Computed values

| compound | symmetry | method | remark | mixing energy relative to Cd4SSe3 and Cd4STe3 in the Pmm2 structure [meV atom⁻¹] |
|---|---|---|---|---|
| Cd4STe2Se | Pmm2, orthorhombic | PBE0 | doubtful: it includes the strain energy of another functional's geometry | 11.72 |
| Cd4STeSe2 | Pm | PBEsol+D3 | doubtful: it includes the strain energy of another functional's geometry | 6.287 |